Computed values

Q: What does HSE06-D3(BJ)//r2SCAN+rVV10 give for the reaction Al(CH3)2* → AlCH3* + CH3* (decomposition of an adsorbed fragment; the group's CH3 moves to a surface Ga atom that is bonded to its site, and its Al atom bonds to a surface As atom that is two bonds from its site) at two bonded surface atoms (Ga-CH3 and As-Al(CH3)2) on otherwise clean GaAs(110) (1.35 nm² cell) (remark: r2SCAN+rVV10 missed its lab check on barriers; the surface rearranged as it relaxed)?
A: The activation barrier from the start of the path is 0.50 eV and the activation energy for the back reaction is 0.20 eV.